Sn7Ge3O20 [Cmmm] was studied in the study of doping limits (r²SCAN, against HSE06's band edges), where its n-type doping limit below the conduction-band bottom equals -2.03 eV.